DFT (r2SCAN) predicts that HfTl2Cl6 in Fm-3m, no. 225 has a net moment of 0.00 μB/atom.
optB86b-vdW gives YLaSe4 in P4mm, no. 99 a net moment of 0.00 μB/atom.
DFT (r2SCAN) gives ScRh3Ge2 in P6/mmm a net moment of 0.00 μB/atom.
optB86b-vdW predicts that NbHSeS in P63mc, no. 186 has a net moment of 0.00 μB/atom.
DFT (r2SCAN) predicts that WTlCsO4 in P-1, no. 2 has a net moment of 0.00 μB/atom.
DFT (r2SCAN) gives CuH in P63mc a net moment of 0.00 μB/atom.
DFT (r2SCAN) gives CsBC7 in P-6m2, no. 187 a net moment of 0.00 μB/atom.
DFT (r2SCAN) gives SrSbH in P21/m, no. 11 a net moment of 0.00 μB/atom.
DFT (r2SCAN) predicts that SnIn2La in P4/mmm, no. 123 has a net moment of 0.00 μB/atom.
DFT (r2SCAN) gives InSrAsO in P63mc, no. 186 a net moment of 0.00 μB/atom.
r²SCAN+rVV10 gives RbScS2O8 in C2/m, no. 12 a net moment of 0.00 μB/atom.
r²SCAN+rVV10 gives Ni2KSe2 in I4/mmm, no. 139 a net moment of 0.46 μB/atom.
r²SCAN+rVV10 predicts that SnNa2O3 in C2/m, no. 12 has a net moment of 0.00 μB/atom.
DFT (r2SCAN) predicts that Tl8Tm in I4/mmm, no. 139 (remark: 4f moments left out) has a net moment of 0.00 μB/atom.
DFT (r2SCAN) predicts that ThSbTe in P4/nmm, no. 129 has a net moment of 0.00 μB/atom.
DFT (r2SCAN) gives pyrite FeS2 a net moment of 0.00 μB/atom.
DFT (r2SCAN) predicts that NpSrN3 in Ibam, no. 72 has a net moment of 0.00 μB/atom.
r²SCAN+rVV10 gives Sb2O3 in Ama2 a net moment of 0.00 μB/atom.
DFT (r2SCAN) predicts that RbClF2 in R-3m has a net moment of 0.00 μB/atom.
r²SCAN+D4 predicts that Ga3AsO6 in Pm has a net moment of 0.00 μB/atom.
r²SCAN+rVV10 gives Na(NH3)I in P21/m a net moment of 0.00 μB/atom.
DFT (r2SCAN) predicts that AlAuHf in P-6m2, no. 187 has a net moment of 0.00 μB/atom.
hybrid DFT (HSE06) predicts that CuZnTeI in R3m has a net moment of 0.00 μB/atom.
DFT (r2SCAN) predicts that Cu3VSe2S2 in Cmm2 has a net moment of 0.00 μB/atom.
rev-vdW-DF2 predicts that AuSeBr in P21/c, no. 14 has a net moment of 0.00 μB/atom.
DFT (r2SCAN) predicts that TaNaO2 in P63/mmc, no. 194 has a net moment of 0.00 μB/atom.
r²SCAN+rVV10 predicts that IrSrH7 in P212121, no. 19 has a net moment of 0.00 μB/atom.
DFT (r2SCAN) gives PtTlSe in P213, no. 198 a net moment of 0.00 μB/atom.
DFT (r2SCAN) predicts that IrSiS in P21/c, no. 14 has a net moment of 0.00 μB/atom.
r²SCAN+rVV10 gives ZnBaPF in P4/nmm, no. 129 a net moment of 0.00 μB/atom.
DFT (r2SCAN) gives WKRbO4 in Cmcm, no. 63 a net moment of 0.00 μB/atom.
DFT (r2SCAN) gives Sc2N in R-3m a net moment of 0.00 μB/atom.